Computed values

MACE-MPA-0 (machine-learned potential) predicts that Ba2PrRuO6 (space group #123) has a bulk modulus B0 of 115 GPa.
PET-MAD-S 1.6 (machine-learned potential) predicts that Sn2Te5 (space group #12) has a G_VRH of 10.40 GPa, a Young's modulus (Voigt–Reuss–Hill average) of 25.24 GPa, an isotropic Poisson ratio (VRH) of 0.214, a speed of sound (longitudinal, polycrystalline) of 2.241 km s⁻¹, a shear sound speed (polycrystalline) of 1.352 km s⁻¹ and a θD from the mean sound velocity of 134.2 K.
PBEsol predicts that Mn2CoPd9 (space group #139) (I4/mmm order with 67% unlike pairs) has a ρ_calc of 11.05 g cm⁻³, an average distance from each atom to its closest neighbor of 2.699 Å, a lattice parameter a of 5.418 Å and a unit-cell edge length c of 23.07 Å.
PBEsol predicts that Cd5MgSe4Te2 (space group #156) (+1.6% uniaxial strain along [11-20]) has an elastic strain energy of 0.864 meV atom⁻¹ and a uniaxial tensile stress (negative in compression) of 0.633 GPa.
HSE06 gives MoMnCu6 (space group #187) (on the lattice of MoMnCo6) a magnetic moment of 0.58 μB per atom.
PET-OMat-S (machine-learned potential) gives Ru8Si (space group #139) (-1.2% uniaxial strain along [110]) an average volume per atom of 13.7 A^3/atom.
BEEF-vdW gives Fe2AuPdNi4 (space group #123) a mean density of states in a window of roughly ±0.2 eV centred on EF of 0.987 states/eV per atom, a spin polarization near EF of -70.07 %, a largest local magnetic moment (spin contribution) of 3.028 Bohr magnetons, a magnetocrystalline anisotropy per atom (positive favours an easy axis over an easy plane) of -0.045 meV atom⁻¹, a magnetocrystalline anisotropy energy density (positive for an easy axis) of -0.600 MJ/m³ and an atomic orbital magnetic moment (most magnetic element) of 0.062 Bohr magnetons.
r²SCAN predicts that CrRuP (space group Pnma) (+0.8% biaxial strain in the (001) plane) has a lattice parameter a of 6.225 Å, a cell parameter along the b axis of 3.804 Å, a unit-cell edge length c of 6.855 Å, a ρ_calc of 7.530 g cm⁻³, an average distance from each atom to its closest neighbor of 2.375 Å and a shortest center-to-vertex distance in the Cr coordination polyhedron of 2.540 Å.
PBEsol predicts that Hg3STe2 (space group #44) (on the lattice of Cd3STe2) has a G_VRH of 13.88 GPa, a Young's modulus (Voigt–Reuss–Hill average) of 38.17 GPa, an isotropic Poisson ratio (VRH) of 0.375, a speed of sound (longitudinal, polycrystalline) of 2.946 km s⁻¹, a shear sound speed (polycrystalline) of 1.317 km s⁻¹ and a θD from the mean sound velocity of 141.2 K.
HSE12 predicts that ordered PbSn0.5Si0.5Sb2 (space group #82) (at 4.5 GPa) has a computed VBM–CBM gap of 0.00 eV.
PET-MAD-S 1.6 (machine-learned potential) gives Cu2CdGeSe2Te2 (space group P1) (P1 order with 50% unlike pairs) a shear sound speed (polycrystalline) of 1.679 km s⁻¹ and a θD from the mean sound velocity of 189.6 K.
r²SCAN predicts that Pd2Se3 (space group #148) has a ρ_calc of 7.144 g cm⁻³, an average distance from each atom to its closest neighbor of 2.544 Å, a lattice parameter a of 6.497 Å, a unit-cell edge length c of 17.16 Å and an average distance from the Se site to its 4 nearest neighbors of 2.567 Å.
mBJ predicts that ordered Ga0.5Al0.5P0.625As0.375 (space group #25) has a directional harmonic mean hole mass ⟨1/mh*⟩⁻¹ of 0.333 m_0 and a median photon energy of the optical transitions of 5.131 eV.
HSEsol+SOC gives Au8In2SnPbSb4 (space group #65) a computed VBM–CBM gap of 0.00 eV.
r²SCAN predicts that MgCd2Zn4Te7 (space group R3m) (at 1 GPa) has an average electron effective mass of 0.12 m_0.
MS-PBEl predicts that TiTaRe2Mo2 (space group Imm2) (at 10 GPa) has a mean density of states in a window of roughly ±0.2 eV centred on EF of 1.042 states/eV per atom.
HSE06+D3 gives C4H8CuN2O4 (space group #14) (at 4 GPa) a computed VBM–CBM gap of 3.91 eV.
LDA predicts that ordered In0.25Ga0.25Al0.5P (space group #160) has a computed VBM–CBM gap of 1.10 eV.
SevenNet-0 (machine-learned potential) predicts that MgMnSi (space group #129) (remark: doubtful: it relaxed to a cell whose proportions differ from the given one's by over 8%) has an average volume per atom of 15.4 A^3/atom.
LDA gives ordered Ge0.875Si0.125 (space group #8) (+0.75% uniaxial strain along [100]) an average volume per atom of 22.3 A^3/atom.
BEEF-vdW predicts that RuNi3Cu4 (space group Cmm2) has a mean density of states in a window of roughly ±0.2 eV centred on EF of 1.176 states/eV per atom, a spin polarization near EF of -40.98 % and a largest local magnetic moment (spin contribution) of 0.593 Bohr magnetons.
WC predicts that AgSn2Se3 (space group #12) (Immm order) has a mean density of states in a window of roughly ±0.4 eV centred on EF of 0.321 states/eV per atom.
HSE06 gives Co2Pt3Ni2 (space group #107) (-1.2% uniaxial strain along [110]) (remark: doubtful: the cell isn't fully relaxed) an average volume per atom of 13.5 A^3/atom.
r²SCAN predicts that Lu3C2 (space group P-3m1) (on the lattice of Sc3C2) has a bulk modulus B0 of 109 GPa.